Calculated properties

GaAs (gallium arsenide) (space group F-43m), in tension along [221], other stresses relaxed
functional: r2SCAN
shortest interatomic distance d(Ga–As) at the highest stress for pairs that were neighbours before straining: 2.45 angstrom
length of the longest original Ga–As bond at the stress maximum: 2.80 angstrom